Calculated properties

Formula & Symmetry & Case & Method & Result \\
\hline
monoclinic TlZnCl$_3$ & Cc, No. 9 & neutral Cl vacancy (V$_{Cl}$) (site 2 of 3), 30-atom cell, chemical potentials of the pure elements & hybrid DFT (HSE06) & formation energy E$_f$ 3.43 eV \\
orthorhombic NiO$_2$F(110) surface & C222$_1$, No. 20 & 4.0 Å thick layer & r²SCAN+SOC & total magnetic moment per atom 0.25 μ_B/atom \\